First-principles data

Compound; Space group; System; Method; Density of electronic states g(E) within roughly 0.4 eV on either side of the Fermi level [states/eV per atom]
SrMg9Pd3; P-1; neutral Pd vacancy (next to 8 Mg and 2 Pd), 26-atom cell; r2SCAN meta-GGA; 0.451
Cu2TiZrSi4; P4mm, #99; neutral native silicon interstitial, 32-atom cell; r²SCAN+rVV10+SOC; 0.221